| Formula | Symmetry | Functional | Result |
|---|---|---|---|
| K2BrCl | P-6m2 | r2SCAN | maximum zone-centre vibrational frequency of the computational cell 154.2 1/cm; mixing enthalpy with respect to P63/mmc KCl and P63/mmc KBr 9.664 meV per atom |
| Cu2CrS4 | P-42m, no. 111 | rVV10 | frequency of the lowest Γ-point optical mode (negative values denote imaginary frequencies) 89.93 1/cm |
| ZnScIrPt | F-43m, no. 216 | PET-MAD-S 1.6 (machine-learned potential) | C11 174.1 GPa; C12 176.4 GPa; C44 92.47 GPa |
| Zr3ON | R-3 | r2SCAN | crystallographic density Dx 6.992 g/cm^3; mean nearest-neighbor separation 2.251 Å; lattice constant a 5.641 Å; unit-cell parameter c 15.70 Å; average distance from the O site to its 6 nearest neighbors 2.307 Å |